DFT results

Calculations on aluminum(100)/1L platinum diselenide with r2SCAN+rVV10 yield a rigid work of separation of 0.576 J m-2, an interlayer distance of 2.55 Å, a contact work function of 4.41 eV and a change in vacuum level upon adsorption of the 2D material of 0.517 eV. Calculations on a cubic barium telluride (100)/triclinic CaGe₂O₅(100) junction with r2SCAN+rVV10 yield an ideal work of separation (W_sep) of 1.17 J m-2, a minimum interfacial distance of 2.52 Å and an interface dipole potential step ΔV of -2.17 eV. With r2SCAN+rVV10, we obtain for a cubic rhodium(100)/orthorhombic Gd₃NbO₇(010) junction a minimum interfacial distance of 2.02 Å and an interface dipole potential step ΔV of 0.423 eV. Calculations on Fd-3m NdMg2(110) on Immm K2PtS2(011) with r2SCAN+rVV10 (remark: this method failed a lab check: work of separation) yield an ideal work of separation (W_sep) of 0.642 J m-2. With r2SCAN+rVV10 with HSE06 band edges, we obtain for the rhombohedral Y₆WO₁₂(011̄2)/tetragonal platinum(II) sulfide (110) heterojunction a hole barrier from Y₆WO₁₂ into PtS of -2.65 eV and an electron barrier from PtS into Y₆WO₁₂ of 0.202 eV. Calculations on the tetragonal magnesium tantalate (100)/rhombohedral boron(101̄1) heterojunction with r2SCAN+rVV10 with HSE06 band edges yield a hole barrier from MgTa₂O₆ into B of -3.53 eV and an electron barrier from B into MgTa₂O₆ of -1.14 eV. Calculations on the cubic silicon(111)/rhombohedral bismuth telluride (0001) heterojunction with r2SCAN+rVV10 with HSE06 band edges yield a hole barrier from Si into Bi₂Te₃ of 0.370 eV and an electron barrier from Bi₂Te₃ into Si of 1.22 eV. With r2SCAN+rVV10 with HSE06 band edges, we obtain for cubic copper(100)/cubic lutetium titanate (100) (remark: this method failed a lab check: a barrier's change between two metals on one substrate) an electron Schottky barrier of 1.34 eV and a hole Schottky barrier of 2.93 eV. With r2SCAN+rVV10, we obtain for Pm-3m Ti3AlC(111) on Pmn21 Cu3AsS4(110) a minimum interfacial distance of 2.36 Å and an interface dipole potential step ΔV of -0.377 eV. Calculations on a hexagonal SrAg₅(101̄0)/monoclinic strontium metasilicate (111̄) junction with r2SCAN+rVV10 (remark: this method failed a lab check: work of separation) yield an ideal work of separation (W_sep) of 0.776 J m-2. With r2SCAN with HSE06 band edges, we obtain for Ti₃Be on top of a-Al₂O₃ (remark: a learned potential made the glass; doubtful) a hole Schottky barrier of 4.51 eV. With r2SCAN+rVV10 with HSE06 band edges, we obtain for the orthorhombic Sr₃SiO(010)/triclinic HZO(001) [baddeleyite (001)] heterojunction a hole barrier from Sr₃SiO into HfZrO₄ of 5.01 eV and an electron barrier from HfZrO₄ into Sr₃SiO of 0.324 eV.